HSE06-D3(BJ) gives the band of the Ru-C stretch of CH bonded to two C and Ru (2 modes per cell) at the reacting site after the step N-H* + RuCp2 → N-Ru(C5H5)* + CpH on β-Si₃N₄(0001) with surface densities of 6.0 nm⁻² for NH₂ and 6.0 nm⁻² for NH (1.5 nm² supercell) (remark: the product may have lower forms) a bond length averaged over the stretching bonds of 2.110 angstrom.

r2SCAN+rVV10 predicts that the band of the antisymmetric Mo-C stretch of C bonded to Mo and O (mixed with the skeletal bend at C bonded to Mo and O; 2 modes per cell) at the reacting site after the step Mo(CO)6 → Mo(CO)5* + CO* on pristine W(110) slab (1.1 nm² supercell) (remark: the product may have lower forms) has a bond length averaged over the stretching bonds of 2.038 angstrom, a bond-projected interatomic force constant in Cartesian coordinates of 6.6 eV/Å² and a portion of the band attributable to the stated motion of 39 %.

r2SCAN+rVV10 predicts that the band of the Hf-N stretch of N bonded to two C and Hf (mixed with the N-C stretch of CH3 bonded to N; one mode per cell) at the reacting site before the step (O)2Hf(NEtMe)2* + H2O → (O)2Hf(NEtMe)(OH)* + HNEtMe (earlier: Hf(NEtMe)4 binds at O-H and loses NEtMe as HNEtMe, then the grafted group loses NEtMe as HNEtMe to another O-H) on a-SiO₂ terminated by OH at an areal density of 4.1 nm⁻² (1.5 nm² supercell) (remark: one small patch, and a learned potential made the glass) has a bond length averaged over the stretching bonds of 2.024 angstrom, a bond-projected interatomic force constant in Cartesian coordinates of 18.8 eV/Å² and a portion of the band attributable to the stated motion of 35 %.

DFT (PBEsol) predicts that the band of the symmetric C-H stretch of CH2 bonded to C and Ru (one mode per cell) at the reacting site after the step Pt(MeCp)Me3 → C9H15Pt* + H* (Pt(MeCp)Me3 dissociates at a C-H bond of the ring's methyl) on pristine Ru(0001) slab (1.0 nm² supercell) (remark: the product may have lower forms) has a bond length averaged over the stretching bonds of 1.100 angstrom.

rev-vdW-DF2 predicts that the band of the Hf-O stretch of OH bonded to Al and Hf (one mode per cell) at the reacting site after the step O-H* + AlEt3 → O-AlEt2* + C2H6 on hydroxyl-terminated monoclinic HfO₂(1̄11) with 2.3 terminal and 2.3 bridged OH per nm² (1.3 nm² supercell) (remark: the product may have lower forms) has a bond length averaged over the stretching bonds of 2.164 angstrom.

rev-vdW-DF2 predicts that the band of the C-H stretch of CH3 bonded to N (the lower in wavenumber of 2 such; one mode per cell) at the reacting site after the step SiMe3(NMe2) → SiMe3* + NMe2* on bare Mo(110) (1.1 nm² cell) (remark: the product may have lower forms) has a bond length averaged over the stretching bonds of 1.114 angstrom.

DFT (PBEsol) predicts that the band of the O-H stretch of hydrogen-bonded OH bonded to two Al and Hf (one mode per cell) at the reacting site after the step O-H* + O-Hf(OH)3* → (O)2Hf(OH)2* + H2O (earlier: HfCl4 binds at O-H and loses Cl as HCl, then H2O replaces the grafted group's Cl with OH, releasing HCl (three times)) on hydroxyl-covered (0001) face of alpha-Al₂O₃ with 15.3 bridged OH groups/nm² (1.4 nm² supercell) (remark: the product may have lower forms) has a bond length averaged over the stretching bonds of 0.996 angstrom.

r2SCAN+rVV10 predicts that the band of the symmetric Si-Cl stretch of Cl bonded to Si (the 2nd highest in wavenumber of 3 such; one mode per cell) at the reacting site before the step O-Si(SiCl3)Cl2* + H2O → O-Si(SiCl3)Cl(OH)* + HCl (earlier: Si2Cl6 binds at O-H and loses Cl as HCl; SiCl3 = trichlorosilyl) on a-InGaZnO₄ terminated by OH at an areal density of 6.9 nm⁻² (1.2 nm² supercell) (remark: one small patch, and a learned potential made the glass) has a bond length averaged over the stretching bonds of 2.056 angstrom and a bond-projected interatomic force constant in Cartesian coordinates of 13.9 eV/Å².

DFT (PBEsol) gives the band of the Si-N stretch of NH2 bonded to Si (one mode per cell) at the reacting site after the step NH3(g) → NH2* + H* (at two bonded surface atoms (bare Si and bare Si)) on Si(110) covered with hydrogen except at the reacting site (1.3 nm² supercell) (remark: the product may have lower forms) a bond length averaged over the stretching bonds of 1.738 angstrom.

DFT (PBEsol) gives the band of the antisymmetric Mo-O stretch of O bonded to Mo and Ni (one mode per cell) at the reacting site after the step MoO2Cl2 → MoO2Cl* + Cl* on bare Ni(111) (0.8 nm² cell) (remark: the product may have lower forms) a bond length averaged over the stretching bonds of 1.758 angstrom.

rev-vdW-DF2 predicts that the band of the In-O stretch of OH bonded to Hf and In (mixed with the symmetric In-O stretch of OH bonded to three In; one mode per cell) at the reacting site after the step O-H* + HfCl4 → O-HfCl3* + HCl on hydroxylated (111) surface of bixbyite In₂O₃ with a bridging OH density of 3.4 nm⁻² (1.8 nm² supercell) (remark: the product may have lower forms) has a bond length averaged over the stretching bonds of 2.197 angstrom.

rev-vdW-DF2 gives the band of the symmetric Co-Cl stretch of Cl bonded to three Co (mixed with the motion of the slab's own bonds; one mode per cell) at the reacting site after the step MoO2Cl2 → MoO2Cl* + Cl* on bare Co(0001) (0.8 nm² cell) (remark: the product may have lower forms) a bond length averaged over the stretching bonds of 2.329 angstrom.

DFT (PBEsol) predicts that the band of the N-Hf stretch of Hf bonded to three Cl and N (mixed with the Ti-N stretch of N bonded to Hf and five Ti; one mode per cell) at the reacting site after the step HfCl4 → HfCl3* + Cl* on bare TiN(100) (1.2 nm² cell) (remark: the product may have lower forms) has a bond length averaged over the stretching bonds of 2.028 angstrom.